DFT results

## Mg$_{6}$TeS$_{5}$ [Pm]
PBEsol+D3 results
remark: doubtful: it includes the strain energy of another functional's geometry
MgS–MgTe mixing energy (R3m endmembers as reference): 29.28 meV atom⁻¹